With r2SCAN, we obtain for the (010) surface of BaIr2Sn2 (Fddd) (11.5 Å film) a calculated electronic band gap of 0.00 eV.
With rVV10, we obtain for a neutral Mo antisite on the Se site (Mo_{Se}) (site 1 of 2) in Mo2SSe2Te (P-6m2) (36-atom cell, from the pure elements) an E_f of 4.27 eV.
Calculations on the (100) surface of ScTiTaO6 (P42nm) (4.7 Å film) with HSE06 yield a calculated electronic band gap of 5.04 eV.
Calculations on the (11-20) facet of Cs2K2CdP2 (R-3m) (11.5 Å film) with HSE06 yield a nearest-neighbor distance averaged over all atoms of 2.960 Å, a film thickness t from the outermost nuclear positions of 9.190 Å and a minimum interatomic distance of 2.403 Å.
Calculations on HfTiMo2N2 (Imma) with PBEsol yield an aggregate compressional wave velocity V_P of 6.806 km/s, a transverse wave speed c_T in a polycrystalline solid of 3.837 km/s and a Debye temperature (elastic) of 550.5 K.
With LDA, we obtain for the (0 0 1) facet of Cs2PdH2 (Pnnm) (8.1 Å film) a CBM depth below vacuum of 1.71 eV.
With DD-RSH-CAM, we obtain for a neutral Cl-site vacancy (V_{Cl}) (next to 2 Cl) in Rb2AgCl7 (C2/m) (40-atom cell) a net spin magnetic moment per cell of 1 Bohr magnetons and a largest atomic spin magnetic moment of 0.465 Bohr magnetons.
Calculations on the (1 0 0) facet of Co2PtNi (I4/mmm) (3.6 Å film) with LDA+SOC (remark: doubtful: it includes the strain energy of another functional's geometry) yield a surface energy of 2.79 J/m^2.
With MS0, we obtain for the (010) surface of MgCdO2 (Pmmn) (4.5 Å film) a calculated electronic band gap of 1.68 eV.
With rMS-RPBEl, we obtain for the (0 0 1) facet of Ba3AuAg3 (C2/m) (15.9 Å film) (remark: doubtful: it includes the strain energy of another functional's geometry) a surface energy of 0.39 J/m^2.
Experimentally, bulk Ca3N2 (α, anti-bixbyite, Ia-3) has a band gap of 1.55 eV. With r2SCAN, we obtain for the (10-11) facet of Ca3N2 (tricalcium dinitride) (P-3m1) (8.9 Å film) a calculated E_g^dir of 1.300 eV.
Calculations on a Br-on-Te substitution (Br_{Te}) (site 2 of 2) in ScTe (scandium monotelluride) (P63/mmc) (1 in 16) with HSE06 yield a mean density of states in a window of roughly ±0.4 eV centred on E_F of 0.514 states/eV per atom.
Calculations on the (0 0 1) facet of Nb2VC2 (C2/m) (16.5 Å film) with HSE06 yield a work function of 3.04 eV.
Calculations on the (110) surface of Pd8Cu (I4/mmm) (11.5 Å film) with HISS yield a mean density of states in a window of roughly ±0.2 eV centred on E_F of 0.733 states/eV per atom.
With r2SCAN, we obtain for the (1 1 0) facet of TiTaWAl (F-43m) (4.5 Å film) a surface energy of 2.45 J/m^2.
With r2SCAN, we obtain for Sb substituting for As in Ga3P2As (C2/m) (1 in 6) an a of 13.16 Å, a unit-cell parameter b of 3.916 Å, a unit-cell parameter c of 11.13 Å, a mean dopant–neighbour distance over the 4 closest atoms of 2.567 Å and a relative change in mean atomic volume of 1.379 %.
With PBEsol+DMFT, we obtain for PbBi3Fe3TiO12 (P1) (remark: not the ground state) a largest persistent d-electron local moment in the paramagnet of 4.691 Bohr magnetons and a highest instantaneous on-site magnetic moment of the d electrons of 4.720 Bohr magnetons.
With r2SCAN, we obtain for the (001) surface of Ca4IrCu (C2/c) (5.3 Å film) a surface energy of 0.46 J/m^2.
Calculations on the (110) surface of ZnBr2 (I-42d) (8.2 Å film) with PBEsol yield a CBM depth below vacuum of 3.88 eV.
Calculations on Co substituting for Ga in Zn3GaO4 (I-42m) (1 in 4) with r2SCAN yield a mean density of states in a window of roughly ±0.4 eV centred on E_F of 0.117 states/eV per atom, a spin polarization near the Fermi level of -28.50 %, a net spin magnetic moment per cell of 2.905 Bohr magnetons and a largest atomic spin magnetic moment of 2.479 Bohr magnetons.
Calculations on the (0 1 0) facet of Mg2LaPt (Cmcm) (5.2 Å film) with mBEEF (remark: doubtful) yield a mean density of states in a window of roughly ±0.2 eV centred on E_F of 0.697 states/eV per atom.
Calculations on a Sb-on-Se substitution (Sb_{Se}) (site 4 of 7) in Ga5Al3TeSe7 (P3m1) (3.57% Sb) with r2SCAN+D3(BJ) (remark: doubtful: the moment doesn't fit the electron count, so bands are partly filled on this k-mesh) yield a net spin magnetic moment per cell of 0.788 Bohr magnetons and a largest atomic spin magnetic moment of 0.103 Bohr magnetons.
Calculations on the (1 1 0) facet of CaLaS2 (P4/mmm) (8.6 Å film) with SevenNet-l3i5 (machine-learned potential) yield a surface energy of 0.43 J/m^2.
Calculations on the (10-10) facet of Zr3Rh2PdAl3 (P-62m) (6.2 Å film) with MACE-MPA-0 (machine-learned potential) yield a surface energy of 1.76 J/m^2.